{"compound": "tetragonal In1 Pt2 Sb1 Ti2", "space_group": "I-42d, #122", "system": "(001)-plane biaxial strain: +2.4%", "method": "DFT-HSE06", "a [Å]": 6.306, "length of lattice vector c [Å]": 12.07, "mass density [g/cm^3]": 9.996, "avg. NN distance rNN [Å]": 2.683, "smallest first-neighbour distance of titanium [Å]": 2.690, "maximum first-shell bond length around titanium [Å]": 3.154}
{"compound": "rhombohedral Mo2 W5", "space_group": "R-3m, #166", "system": "in the unit cell of Ta2W5", "method": "EAM (force field)", "bulk elastic modulus [GPa]": 264}
{"compound": "tetragonal Ag2 Au2 Cu1", "space_group": "I4mm, #107", "system": "in the unit cell of Ag2CuIn2", "method": "DFT-r2SCAN", "electronic DOS in a window of about ±0.2 eV centered on the Fermi energy [states/eV per atom]": 0.311}
{"compound": "monoclinic B2 Ba2 Mn1 O6", "space_group": "C2/m, #12", "system": "FM ordering", "method": "DD-RSH-CAM", "calculated VBM–CBM gap [eV]": 6.82}
{"compound": "hexagonal Na1 Sb1 Sr1", "space_group": "P63/mmc, #194", "system": "+0.5% uniaxial strain parallel to [1-100]", "method": "SCAN+rVV10", "calculated VBM–CBM gap [eV]": 0.21}
{"compound": "trigonal Fe1 Ni1 Se1", "space_group": "P-3m1, #164", "method": "rSCAN", "electronic DOS in a window of about ±0.2 eV centered on the Fermi energy [states/eV per atom]": 0.564, "spin polarization around the Fermi energy [%]": 4.79, "largest local spin magnetic moment μ_spin [μB]": 2.939}
{"compound": "tetragonal As1 Ga1 Pt5", "space_group": "P4/mmm, #123", "system": "sheared by +1.5% between the [100] and [001] axes", "method": "DFT-r2SCAN", "electronic DOS in a window of about ±0.2 eV centered on the Fermi energy [states/eV per atom]": 0.155, "strain energy Es [meV atom⁻¹]": 0.831, "τ [GPa]": 1.127}
{"compound": "Mg2Pt3Si", "space_group": "R-3m", "method": "PET-OMat-S (machine-learned potential)", "atomic volume [Å^3/atom]": 16.3}
{"compound": "LiTaO3", "space_group": "Pnma", "system": "at 3 GPa", "method": "GLLB-SC", "electron effective mass m* [m0]": 1.29}
{"compound": "monoclinic Hf1 Nb1 Se2 Te2", "space_group": "C2/m, #12", "method": "r2SCAN+rVV10", "electronic DOS in a window of about ±0.2 eV centered on the Fermi energy [states/eV per atom]": 0.462}
{"compound": "Mn3Ir4Ga", "space_group": "Pmmm", "system": "-2.4% biaxial strain in the (001) plane, other dimensions held", "method": "DFT-r2SCAN", "electronic DOS in a window of about ±0.2 eV centered on the Fermi energy [states/eV per atom]": 0.728, "spin polarization around the Fermi energy [%]": 18.16, "largest local spin magnetic moment μ_spin [μB]": 3.291}
{"compound": "tetragonal Cd4 S1 Se2 Te1", "space_group": "P-4m2, #115", "method": "DFT-PBEsol", "calculated VBM–CBM gap [eV]": 0.42}
{"compound": "hexagonal Al1 Ga1 Rh2 Zr2", "space_group": "P-6m2, #187", "method": "DFT-PBEsol", "C33 [GPa]": 206.3, "C44 [GPa]": 45.26, "Poisson's ratio (Hill)": 0.339, "speed of sound (longitudinal, polycrystalline) [km s⁻¹]": 5.356, "polycrystalline transverse sound velocity [km s⁻¹]": 2.645, "elastic Debye temperature θD [K]": 349.7}
{"compound": "monoclinic Bi3 Sc1 Se4 Te2", "space_group": "Cm, #8", "method": "B3LYP", "calculated VBM–CBM gap [eV]": 1.44}
{"compound": "Mg2TiO4", "space_group": "Imma", "system": "-2.4% biaxial strain in the (010) plane, other dimensions held", "method": "rigid-ion Morse (force field)", "strain energy Es [meV atom⁻¹]": 13.91, "average in-plane normal stress (+ tensile, − compressive) [GPa]": -8.969}
{"compound": "Fe3Ir3Co8", "space_group": "Cmmm", "system": "+1.5% uniaxial strain along [010]", "method": "DFT-PBEsol", "a [Å]": 3.587, "b [Å]": 25.20, "length of lattice vector c [Å]": 3.554, "mass density [g/cm^3]": 12.57, "avg. NN distance rNN [Å]": 2.469, "smallest first-neighbour distance of iridium [Å]": 2.525}